amorphous InGaZnO4 of low density (5.53 g/cm³), O atom (bonded to 2 In and 1 Ga; 2.81 Å from the defect) at an O vacancy (charge +2; the missing O was bonded to 3 In and 1 Ga; nearest metals Ga at 2.1 Å, In at 2.3 Å, In at 2.6 Å, In at 2.6 Å and Ga at 3.3 Å) / HSE06 on r2SCAN geometries (remark: such values missed their lab check; a learned potential made the glass; includes a lasting rearrangement of the glass) / quadrupole coupling C_Q of ¹⁷O 6.60 MHz